DFT results

Compound	Space group	Functional	Remark	Y4S3O4–Lu4S3O4 mixing energy (Amm2 endmembers as reference) [meV per atom]
orthorhombic Y2Lu2S3O4	Amm2	hybrid DFT (HSE06)	doubtful: it includes the strain energy of another functional's geometry	-3.031